First-principles data

DFT (PBEsol) predicts that BiCa2Ba2Te2Br (I4/mmm) (remark: doubtful: the cell and its end members may not have kept one structure) has an enthalpy of mixing ΔH_mix from the I4/mmm end members Ba4BiTe2Br and Ca4BiTe2Br of 62.84 meV/atom.